Computed values

At the r²SCAN on HSE06 geometries level, vanadium (V, which isn't a vacancy) on Ga's site in β-Ga2O3 in C2/m (charge 0, spin 1, on the Ga site with 6 O at a mean 2.00 Å, about Cs symmetry, nucleus: Ga with 6 O at 1.94 to 2.08 Å, 3.05 Å from the atom with the most spin, mean of 2 alike) shows a ⁶⁹Ga quadrupolar coupling constant CQ of 8.94 MHz and an integrated spin magnetization in the atom's Voronoi volume of 0.007 electrons.
At the hybrid DFT (HSE06) level, As on N's site next to Zn on Ga's site in wurtzite GaN in P63mc (charge 0, spin 1/2, about Cs symmetry, nucleus: Ga with 4 N at 1.93 to 1.95 Å, 5.0 Å from the atom with the most spin, mean of 2 alike) shows a ⁶⁹Ga quadrupolar coupling constant CQ of -5.38 MHz, an electric field gradient asymmetry parameter of 0.31, an integrated spin magnetization in the atom's Voronoi volume of 0.003 electrons, a s-projected spin magnetization within the atom's PAW sphere of 0.001 electrons, a Np↑ − Np↓ in the atom's PAW sphere of 0.003 electrons and an atomic d spin population ρd (PAW sphere) of 0.001 electrons.